Simulation summary

KRb3Cl4F4 (Amm2, #38) by HSE06 hybrid DFT -> longest distance from Cl to its first shell of neighbours 2.505 Å
TaGaSeCl4 (C2, #5), -2% uniaxial strain along [100] by r2SCAN+rVV10 -> longest distance from Cl to its first shell of neighbours 2.359 Å, mean transverse strain 0.706 %
Cs2HgClBr3 (Immm) by r2SCAN meta-GGA -> longest distance from Cl to its first shell of neighbours 2.761 Å
SiBr2Cl (C2/m, #12), at 2 GPa by HSE06+D3 -> longest distance from Cl to its first shell of neighbours 2.025 Å, change in volume -18.14 %
CH3Cl (Cmc21, #36), at 6 GPa by HSE06+D3 -> longest distance from Cl to its first shell of neighbours 1.759 Å, change in volume -26.92 %
PbCl4 (C2/c, #15), at 4.5 GPa by r2SCAN+D3(BJ) -> longest distance from Cl to its first shell of neighbours 2.386 Å, change in volume -20.39 %
Cl3F (Cmc21, #36) by HSE06+D3 -> longest distance from Cl to its first shell of neighbours 1.968 Å
FrBrCl (C2/m), at 1 GPa by r2SCAN meta-GGA -> longest distance from Cl to its first shell of neighbours 2.810 Å, change in volume -8.017 %
PtCl3I (C2/m), +2.4% biaxial strain in the (001) plane by rVV10 -> longest distance from Cl to its first shell of neighbours 2.484 Å, strain normal to the (001) plane -3.768 %
Rb2HfCl2I4 (C2/m), -1% uniaxial strain along [100] by HSE06 hybrid DFT -> longest distance from Cl to its first shell of neighbours 2.426 Å
InCl (Cmcm, #63), -0.75% biaxial strain in the (001) plane by r2SCAN meta-GGA -> longest distance from Cl to its first shell of neighbours 3.152 Å, strain normal to the (001) plane 0.755 %
HgTl2PbCl4 (C2/m, #12), -3% biaxial strain in the (100) plane by r2SCAN meta-GGA -> longest distance from Cl to its first shell of neighbours 3.162 Å, strain normal to the (100) plane 5.060 %
PdSe2Br2Cl4 (P-1, #2), at 4 GPa by r2SCAN+D3(BJ) -> longest distance from Cl to its first shell of neighbours 2.302 Å, change in volume -17.45 %
BrCl (Cmcm, #63), -1% biaxial strain in the (100) plane by HSE06+D3 -> longest distance from Cl to its first shell of neighbours 2.369 Å
CsRb2InBr3Cl (Pm, #6), -1.6% biaxial strain in the (001) plane by r2SCAN meta-GGA -> longest distance from Cl to its first shell of neighbours 3.538 Å, strain normal to the (001) plane 2.056 %
Na3InI2Cl4 (P-1), +2% biaxial strain in the (001) plane by HSE06 hybrid DFT (remark: doubtful: two programs disagree under PBEsol) -> longest distance from Cl to its first shell of neighbours 3.123 Å